At the SevenNet-0 (machine-learned potential) level, NbTi<sub>2</sub>C<sub>3</sub> in Immm, No. 71 shows a mixing enthalpy with respect to Fm-3m TiC and Fm-3m NbC of -33.41 meV atom⁻¹.